crystal & symmetry & functional & remark & formation energy [eV atom⁻¹] & experiment \\
\hline
C1 V1 W1 & P31m, No. 157 & DFT-r2SCAN & - & -0.38 & - \\
Ag1 Mg2 Pd1 & Fm3̄m, No. 225 & DFT-PBEsol & - & -0.47 & - \\
Cd5 Mg1 Sr1 & I4̄m2, No. 119 & OFR2 & doubtful: it includes the strain energy of another functional's geometry & -0.23 & - \\
PdNi & Pm-3m & RPA@PBEsol & doubtful: it includes the strain energy of another functional's geometry & -0.01 & - \\
PbTaNbO6 & Cm & r2SCAN+rVV10 & - & -2.69 & - \\
HfZrCN & P4/mmm & DFT (LDA) & - & -1.63 & - \\
Ge3 Mo2 Si5 W2 & I4mm, No. 107 & r2SCAN+rVV10 & doubtful: it includes the strain energy of another functional's geometry & -0.24 & - \\
Al1 As3 Ga2 In1 Sb1 & Amm2, No. 38 & DFT-r2SCAN & - & -0.36 & - \\
Ta4Cr3 & P6/mmm & DFT-HSE06 & - & 0.40 & - \\
Ag1 Al1 Sn1 Te4 & I4̄, No. 82 & DFT-r2SCAN & - & -0.33 & - \\
Cd2 In1 Pt1 & P4/mmm, No. 123 & DFT-PBEsol & - & -0.15 & - \\
CdPbSTe & Pmm2 & MS0 & - & -0.37 & - \\
Nb1 Ru1 Zn1 & P6₃/mmc, No. 194 & DFT-PBEsol & - & 0.14 & - \\
As1 P5 Ta2 V4 & Cm, No. 8 & AM05 & doubtful: it includes the strain energy of another functional's geometry & -0.87 & - \\
MgBePb2As4 & I-4 & DFT (LDA) & doubtful: it includes the strain energy of another functional's geometry & -0.04 & - \\
Cd5 Se2 Te4 Zn1 & P3m1, No. 156 & SCAN+rVV10 & - & -0.50 & - \\
Co1 Si2 Zr2 & Immm, No. 71 & BEEF-vdW & - & -0.86 & - \\
Ga1 Hg1 S1 Se1 & R3m, No. 160 & HSE06+D3(BJ) & - & -0.20 & - \\
Ti3MoSi2 & Cmmm & DFT-r2SCAN & - & -0.58 & - \\
Ba6 S1 Se3 Te2 & C2/m, No. 12 & AM05 & doubtful: it includes the strain energy of another functional's geometry & -1.93 & - \\
VTaNbC3 & Imm2 & OFR2 & doubtful: it includes the strain energy of another functional's geometry & -0.63 & - \\
Co1 Cs2 Ni1 Pd1 S4 & C2/m, No. 12 & DFT-HSE06 & - & -0.95 & - \\
Ge4 Pd3 Pt1 Ti4 & P4̄3m, No. 215 & BEEF-vdW & - & -0.58 & - \\
copper(III) oxide & Fdd2, No. 43 & DFT-HSE06 & - & -0.26 & - \\
Ag1 Sn1 & Amm2, No. 38 & DFT-PBEsol & - & 0.05 & - \\
ordered Hf₀.₅Zr₁.₅In & P3̄m1, No. 164 & DFT-HSE06 & - & -0.27 & - \\
Bi2Te2Se & P21/m & MS1 & - & -0.16 & Bi2Te2Se (R-3m): formation enthalpy -112 kJ/mol \\
Au4 Ga1 La2 Sn1 Zn2 & C222, No. 21 & DFT-HSE06 & - & -0.64 & - \\
ordered Cd₀.₂₅Mg₀.₇₅O & P4̄m2, No. 115 & optB88-vdW & - & -2.50 & - \\
GeSi4C5 & I-4m2 & PET-OMAD-S (machine-learned potential) & - & -0.14 & - \\
Ag3PO4 & R3c & DFT-PBEsol & - & -1.06 & Ag3PO4 (P-43n): formation enthalpy -1.2804 eV/atom \\
ordered In₀.₅Ga₀.₅Sb & P4̄m2, No. 115 & DFT-HSE06 & - & -0.22 & - \\